4H-SiC, substitutional Ta on the C site, on the 2a site with 4 Si neighbours at a mean 1.89 Å by HSE06 => r_min(Ta–C), charge state q = +3 2.09 Å, displacement of Ta from the lattice site in charge state +3 1.39 Å, r_min(Ta–C), charge state q = +2 2.28 Å, displacement of Ta from the lattice site in charge state +2 0.95 Å, r_min(Ta–Si), charge state q = +1 2.28 Å, displacement of Ta from the lattice site in charge state +1 0.96 Å